DFT results

## aqueous conversion of [ReO3(C2HO4)(H2O)2] (distorted octahedral, singlet, ligand bound by 1 carboxyl O, protonated at carboxyl O) to [ReO2(C2O4)(OH)(H2O)] (octahedral, singlet, ligand bound by 2 carboxyl O), balanced by liquid water; ligand, in any protonation state: oxalate
LC-ωPBE-D3(BJ)/SMD//B3LYP-D4 with no outer waters results
remark: not checked against measurements
standard Gibbs free energy change at 25 °C: 4.4 kJ/mol